First-principles data

Calculations on KLa2F7 (Cmmm) with r²SCAN (remark: without LO-TO splitting) yield an ω<sub>max</sub>(Γ) of 470 1/cm.
Calculations on MnIrO<sub>3</sub> (R-3, No. 148) with MACE-MPA-0 (machine-learned potential) (remark: not the ground state; without LO-TO splitting) yield an ω<sub>max</sub>(Γ) of 542 1/cm.
Calculations on Ti<sub>4</sub>IrCu (P4/mmm, No. 123) with GGA-PBEsol (remark: without LO-TO splitting) yield an ω<sub>max</sub>(Γ) of 336 1/cm.
Calculations on MgZnGeS<sub>4</sub> (I-4, No. 82) ([110] axis strained uniaxially by +1.2%) with r²SCAN (remark: without LO-TO splitting) yield an ω<sub>max</sub>(Γ) of 385 1/cm.
Calculations on CuAl2AsTe2 (I-4m2) with r²SCAN (remark: without LO-TO splitting) yield an ω<sub>max</sub>(Γ) of 369 1/cm.
Calculations on Mo2Co3Ni (P-6m2) with r²SCAN (remark: without LO-TO splitting) yield an ω<sub>max</sub>(Γ) of 272 1/cm.
Calculations on YSbO<sub>4</sub> (Cmmm, No. 65) with PET-OMAD-S (machine-learned potential) (remark: without LO-TO splitting) yield an ω<sub>max</sub>(Γ) of 725 1/cm.
With MACE-MPA-0 (machine-learned potential), we obtain for ordered Hg<sub>0.2</sub>Cd<sub>0.8</sub>S<sub>0.2</sub>Te<sub>0.8</sub> (R3m, No. 160) ((0001) in-plane biaxial strain of +1.6%) (remark: without LO-TO splitting) an ω<sub>max</sub>(Γ) of 244 1/cm.
Calculations on VTiSiC<sub>3</sub> (P3m1, No. 156) (strained +3.6% in shear between [11-20] and [1-100]) with HISS (remark: without LO-TO splitting) yield an ω<sub>max</sub>(Γ) of 835 1/cm.
Calculations on CsLaTeSe (R3m, No. 160) with r²SCAN (remark: without LO-TO splitting) yield an ω<sub>max</sub>(Γ) of 153 1/cm.
With r²SCAN, we obtain for β-yttrium disilicate (C2/m, No. 12) (remark: without LO-TO splitting) an ω<sub>max</sub>(Γ) of 1082 1/cm.
With GGA-PBEsol, we obtain for BaSr<sub>2</sub>Sc<sub>3</sub>Sn<sub>3</sub>H<sub>3</sub> (R32, No. 155) (remark: without LO-TO splitting) an ω<sub>max</sub>(Γ) of 916 1/cm.